amorphous InGaZnO_x (In/Ga/Zn molar ratio 2/3/1), 102 O atoms, melt-quench model no. 1, without defects by r2SCAN (remark: not checked against measurements; a learned potential made the glass) -> mean O 1s core-level binding-energy shift in the initial-state approximation for the 5 sites coordinated by 2 Ga and 1 Zn, referenced to the mean of all O sites -0.18 eV, mean O 1s core-level binding-energy shift in the initial-state approximation for the 10 sites bonded to 3 Ga, with respect to the mean of all O sites 0.52 eV, mean O 1s core-level binding-energy shift in the initial-state approximation for the 12 sites coordinated by 2 In and 1 Ga, referenced to the mean of all O sites -0.20 eV, mean O 1s core-level binding-energy shift in the initial-state approximation for the 4 sites coordinated by 2 In and 2 Ga, referenced to the mean of all O sites 0.47 eV, avg. O 1s ΔBE vs. overall mean (initial state, 5 sites bonded to 2 In + 1 Ga + 1 Zn) 0.02 eV, mean O 1s core-level binding-energy shift in the initial-state approximation for the 5 sites bonded to 3 In, with respect to the mean of all O sites -0.51 eV
ZrSiO4 (I41/amd), N on O's site, charge 0, spin 1/2, about Cs symmetry, nucleus: Zr with 7 O at 2.12 to 2.30 Å and 1 N at 2.19 Å, 2.19 Å from the atom with the most spin by HSE06 -> quadrupole interaction constant eQV_zz/h for zirconium-91 -27.9 MHz, EFG asymmetry parameter η 0.81, site spin magnetisation (Voronoi-cell integration) -0.003 electrons, atomic s spin population ρ$_s$ (PAW sphere) -0.003 electrons, integrated p spin density inside the atomic PAW sphere -0.001 electrons, d-projected spin magnetization within the atom's PAW sphere -0.005 electrons
trisilicon tetranitride (Si$_3$N$_4$) (P6$_3$/m), β-Si$_3$N$_4$-type phase, (01$\bar{1}$0)[2$\bar{1}$$\bar{1}$0] slip system, shear with all other strains free to relax by RPBE -> true shear stress at a shear strain of 19.2% 19.0 GPa, true shear stress at a shear strain of 19.7% 18.9 GPa, true shear stress at a shear strain of 20.1% 18.0 GPa, true shear stress at a shear strain of 21% 15.3 GPa
diamond cubic elemental silicon (Fd$\bar{3}$m), Al-Ga pair ($\mathrm{Al_{Si}}$–$\mathrm{Ga_{Si}}$), net charge 0 e by r2SCAN (remark: such values missed their lab check; one k-point can split like atoms by about 0.3 eV; the frozen core may make Si's shifts 10 to 20% too large) -> initial-state Si 2p core-level binding energy shift relative to the pristine crystal, averaged over 2 atoms at 3.0 Å from the defect center (lower value of 2 inequivalent site types at that distance) -0.37 eV, initial-state Si 2p core-level binding energy shift relative to the pristine crystal, averaged over 3 atoms at 3.0 Å from the defect center (higher value of 2 inequivalent site types at that distance) -0.19 eV, initial-state chemical shift of the silicon 2p binding energy for one atom 3.1 Å from the centre of the defect, referenced to the perfect lattice -0.43 eV, initial-state contribution to the Si 2p XPS binding-energy shift from the pristine crystal, averaged over 2 atoms 4.1 Å from the defect centre -0.07 eV, initial-state contribution to the Si 2p XPS binding-energy shift from the pristine crystal, averaged over 3 atoms 4.8 Å from the defect centre 0.09 eV, initial-state Si 2p BE shift vs. pristine bulk (one atom at 4.9 Å from the defect center, lower-valued of 2 distinct environments there) 0.03 eV
amorphous gallium-zinc oxide (5:1 Ga:Zn), Ga atom (bonded to 4 O at 1.81 to 1.94 Å), melt-quench model no. 1, without defects by HSE06 on r2SCAN geometries (remark: such values missed their lab check; a learned potential made the glass) -> ⁷¹Ga QCC (C_Q) -20.7 MHz
protonolysis reaction TaF$_5$(g) + HI(g) → TaF$_4$I(g) + HF(g) by transition-state theory with Eckart tunneling on PBE0-D3(BJ)//ωB97X-D3(BJ) (remark: the same calculation in ωB97M-V missed its lab check on rates) -> log₁₀ of the second-order rate constant (cm³ molecule⁻¹ s⁻¹) in the infinite-pressure limit at 100 °C -17.8, log₁₀ of the second-order rate constant (cm³ molecule⁻¹ s⁻¹) in the infinite-pressure limit at 200 °C -16.8, log₁₀ of the second-order rate constant (cm³ molecule⁻¹ s⁻¹) in the infinite-pressure limit at 300 °C -16.1, log₁₀ of the second-order rate constant (cm³ molecule⁻¹ s⁻¹) in the infinite-pressure limit at 400 °C -15.6
gaseous InMePh, name: methyl(phenyl)indium by ωB97X-D3(BJ) -> minimum center–ligand bond length r(In–C) 2.169 Å, longest center-to-ligand In–C distance 2.180 Å, carbon–indium–carbon angle 115 deg
underdense amorphous InGaZnO$_4$ of density 5.24 g/cm³, In atom (bonded to 4 O; to 5 O without the defect; 2.44 Å from the defect) at an O vacancy holding two H (charge 0; as two H on metals; the missing O was bonded to 2 In and 1 Ga; nearest metals Ga at 1.8 Å, In at 2.3 Å, In at 2.4 Å, Ga at 3.2 Å and Ga at 3.4 Å) by HSE06 on r2SCAN geometries (remark: such values missed their lab check, which had only other elements; a learned potential made the glass) -> ¹¹⁵In NMR quadrupolar coupling parameter C_Q 342 MHz
(2×2) phase of fcc-site O on Ir(111) at 1/4 ML coverage, C atom (in CO; bonded to O, and to Ir of the surface) of reacted COS (split into CO (on Ir) and S (on Ir)), adsorbate coverage of 0.98 per nm² by PBEsol ΔSCF on r2SCAN+rVV10 geometries (remark: its lab check passed, but had no case like this; other products may be lower) -> C 1s core-electron binding energy (CEBE) from E$_F$ on a scale anchored to one measured line 286.12 eV
Mg$_3$Co$_2$Ga$_7$ (C2/c), crystal structure from r2SCAN, cell edges a, c, b in order of increasing length by LAK -> product of bulk resistivity and electron mean free path ρ$_{0λ}$ (constant λ, conductivity averaged over directions) 21.3 ×10⁻¹⁶ Ω m²
bare W(110), C atom (bonded to 3 C and Ru; one of 3 alike) of intact adsorbed (2,4-dimethylpentadienyl)(ethylcyclopentadienyl)ruthenium, coverage 0.88 per nm² by RPBE ΔSCF on r2SCAN+rVV10 geometries (remark: not checked against measurements; partly dissociated, with a bond stretched by over 18%) -> core-level C 1s binding-energy shift (relative to C bonded to 3 C and Ru in gaseous Ru(EtCp)(dmpd), 1.43, 1.43, 1.50 and 2.15 Å from its heavy neighbours, after adding the adsorbate-free surface's work function) -0.50 eV
atomic P adsorbed on Si-terminated MnP-type RhSi(011) (axes b < a < c) by optB88-vdW//rev-vdW-DF2 (remark: the same calculation in rev-vdW-DF2 missed its lab check) -> E$_f$ (vs. PH$_3$(g), H$_2$(g)) -0.78 eV
rutile TiO2 with 1 Sn for Ti in 16 formula units, stress-free, space group Cm, the ideal rutile cell's axes a ≤ b by PBEsol (remark: not checked against measurements) -> lattice parameter a 4.606 Å, b 4.607 Å, unit-cell edge length c 2.957 Å, V$_f$.u. 31.37 Å^3, maximum deviation of the cell angles from 90° 0.1 deg
a-Al$_2$O$_3$ (7.2 OH/nm²), Cl atom (bonded to Si; Cl-Si 2.18 Å; one of 2 alike) of intact adsorbed SiCl4, adsorbate coverage of 0.90 per nm² by r2SCAN ΔSCF on r2SCAN+rVV10 geometries (remark: its lab check passed, but had no case like this; one small patch, and a learned potential made the glass; the surface is metastable, as it has a lower form; a bond of the surface opens) -> Cl 2p3/2 core ionization energy (relative to the vacuum level of the surface with no adsorbate, calibrated using one experimental peak) 203.97 eV
elemental rhodium (Rh) (Fm$\bar{3}$m), H in an interstitial site at the intrinsic (111) stacking fault by r2SCAN -> net atomic charge of H from Bader analysis, lowest-energy site in the fault -0.13 e, distance between hydrogen and its closest atom at the energetically most favorable site in the fault 1.945 Å, Q$_{Bader}$(H), far from the fault -0.10 e, shortest interatomic distance to H at a site far from the fault 1.939 Å, ΔV$_{rel}$ at a site remote from the fault plane 2.5 Å^3
GaAs (110) surface, bare before adsorption, with 11.8 × 10¹⁴ Cl atoms/cm² adsorbed, 1.35 nm² surface cell by rev-vdW-DF2//r2SCAN+rVV10 (remark: a rebuilt layer, which a real surface needn't reach; r2SCAN+rVV10 missed its lab check on level shifts) -> ΔE$_{vac}$ vs. the unmodified surface (referenced to the potential deep in the slab) 1.28 eV
4H-SiC (P63mc), Mo on C's site, 4H polytype, hexagonal (h) C site, charge +2, Mo relaxed off the site, like an interstitial beside a vacancy, no free-carrier scattering, averaged over directions by r2SCAN + T-matrix and Boltzmann transport (remark: this method missed its lab check on dopants that give free carriers; the defect's scattering is probably a little low) -> defect concentration giving Δκ$_L$/κ$_L$,0 = −10% at room temperature 1.7e+18 cm⁻³, defect concentration giving Δκ$_L$/κ$_L$,0 = −50% at room temperature 2.4e+19 cm⁻³
Ga–O bond cleavage in the gallium silicate cluster model [Ga(OH)$_3$–OSi(OH)$_3$]⁻ by aqueous HF, 3 extra explicit H2O, [etchant] = 1 M, incoming ligand coordinates to the metal first by r2SCAN-D4/SMD//B3LYP-D4 (remark: this method missed its lab check; the metal has fewer neighbors than in many solids, so may react far more easily than its film; the metal may hold too few waters; ωB97M-V's barriers on metals are below measured ones; forms with a further bridge, which can be much lower, were left out) -> effective activation Gibbs energy at 25 °C (maximum rise above the lowest preceding minimum, reactants included) 43.2 kJ/mol, lg(k/s⁻¹) per bond from Eyring theory at 25 °C and c(etchant) = 1 mol/L 5.2
Cu (Fm-3m), adsorbed atomic S on the (111) surface, unreconstructed, with the A step (close-packed, with a square microfacet), on the vicinal (557) surface with terraces 12.4 Å wide, one S per 7.6 Å of step, with S in the terrace's middle, in an hcp hollow, bonded to 3 Cu of the terrace by PBEsol -> height h above the ideal (unrelaxed) terrace 1.62 Å, minimum S-Cu distance 2.19 Å
gas-phase reaction Cu(iPr-amd) → Cu(CH3) + CH3CH(CH3)NC(CH3)NCHCH3, iPr-amd: N,N'-diisopropylacetamidinate by r2SCAN+rVV10//PBE0-D3(BJ) (remark: the same calculation in ωB97M-V missed its lab check on main-group barriers; the saddle lies below the separated products) -> activation enthalpy ΔH‡ at 298 K, one step 54.2 kJ/mol
NiSi2 (Fm-3m), antisite disorder, long-range order parameter 0.50, where 1 is ordered and 0 random, atoms at rest, averaged over directions by LDA + Kubo-Greenwood on PBEsol geometries (remark: not checked against measurements; a cell changed shape, which a film might not allow; not fully relaxed) -> residual resistivity ρ$_0$ 108 uOhm cm
aqueous cleavage of the Si-O bond of Si(OSi(OH)3)(OH)2-OSi(OH)3 (a cluster model of SiO2) by HF2⁻, 3 additional explicit H₂O, etchant at 1 mol L⁻¹, associative reaction path by LC-ωPBE-D3(BJ)/SMD//B3LYP-D4 (remark: this method missed its lab check; in ωB97M-V/SMD it lies below a neighboring minimum, so is no barrier from that side) -> Gibbs free energy of the second transition state (H transfer) relative to the separated reactants at 25 °C 24.8 kJ/mol
a-SiO$_2$ (4.1 OH/nm²), reaction [C2H3O2]* + Ti(NMe2)4 → NMe2* + [C2H3O2]Ti(NMe2)3 (Ti(NMe2)4 = tetrakis(dimethylamido)titanium) at a full inhibitor layer of acetic acid (bound by AcOH + OH* → C2H3O2* + H2O; 3.4 per nm²), less one molecule per cell,, 10 Pa gas pressure, 1.45 nm² cell by transition-state theory on optB88-vdW//r2SCAN+rVV10 (remark: not checked against measurements; an unconfirmed saddle; one patch of a glass that a learned potential made; the separated products may be too high; the slab has a lower form; with estimated vibrations) -> log10 of the net rate per site in s⁻¹ at 150 °C, ignoring competing reactions -3.8, log10 of the net rate per site in s⁻¹ at 250 °C, ignoring competing reactions -4.4, log10 of the net rate per site in s⁻¹ at 350 °C, ignoring competing reactions -4.7
cubic boron monoarsenide (F$\bar{4}$3m), As-site O, charge state +1, off-center O, free-carrier scattering neglected, defect concentration 1×10²⁰ cm⁻³ by r2SCAN + T-matrix and Boltzmann transport (remark: this method missed its lab check on dopants that give free carriers) -> lattice thermal conductivity suppression (1 − κ$_L$/κ$_L$,0) at room temperature 93 %, additional thermal resistivity at room temperature 9.2 m K/kW